a-Si3N4 surface bearing 4.3 NH2 groups and 4.3 NH groups per nm², reaction N-H* + Ti(NMe2)4 → N-Ti(NMe2)3* + HNMe2 (Ti(NMe2)4 = tetrakis(dimethylamido)titanium) at a full inhibitor layer of acetic acid (bound by AcOH + NH2* → C2H3O2* + NH3; 4.3 per nm²), cell footprint 1.16 nm², gas pressure set to 10 Pa
functional: transition-state theory on rev-vdW-DF2//r2SCAN+rVV10
remark: not checked against measurements; its edge-sharing tetrahedra may be unusually reactive; one patch of a glass that a learned potential made; the slab has a lower form; with estimated vibrations
log10 of the net rate per site in s⁻¹, ignoring competing reactions (150 °C): -16.1
log10 of the net rate per site in s⁻¹, ignoring competing reactions (250 °C): -13.8
log10 of the net rate per site in s⁻¹, ignoring competing reactions (350 °C): -12.2

SiOCH, modeled as methylated amorphous SiO2 with 2.8 Si-CH3 and 1.4 OH per nm², reaction O-H* + Hf(OiPr)4 → O-Hf(OiPr)3* + iPrOH (Hf(OiPr)4 = tetraisopropoxohafnium), cell footprint 1.45 nm², gas pressure set to 10 Pa
functional: transition-state theory on ωB97M-V//r2SCAN+rVV10
remark: r2SCAN+rVV10 missed its lab check on sticking probabilities; one patch of a glass that a learned potential made; the slab may have a lower form
log10 of the net rate per site in s⁻¹, ignoring competing reactions (150 °C): 4.1
log10 of the net rate per site in s⁻¹, ignoring competing reactions (250 °C): 4.1
log10 of the net rate per site in s⁻¹, ignoring competing reactions (350 °C): 4.0
log10 of the net rate per site in s⁻¹, ignoring competing reactions (450 °C): 3.5